Calculated properties

Q: What does DFT-r2SCAN give for tetragonal Nd$_{2}$AlO$_{3}$N (I4mm)?
A: The peak electromechanical coupling k² of the shear thickness mode is 2.7 %, the highest transverse thin-film piezoelectric coefficient e$_{31}$,f is 1.04 C/m2 and the largest piezoelectric energy harvesting (PEH) figure of merit is 4.4 GPa.

Task: estimate the r2SCAN+rVV10 and r2SCAN result for LaY2ScSe6 (R3) (remark: signs depend on the cell's orientation).
Answer: piezoelectric stress coefficient e$_{11}$ -0.15 C/m2, piezoelectric stress coefficient e$_{14}$ 0.01 C/m2, piezoelectric stress coefficient e$_{15}$ 0.03 C/m2, piezoelectric stress coefficient e$_{22}$ -0.03 C/m2, piezoelectric stress coefficient e$_{31}$ 0.09 C/m2 and piezoelectric stress coefficient e$_{33}$ 0.21 C/m2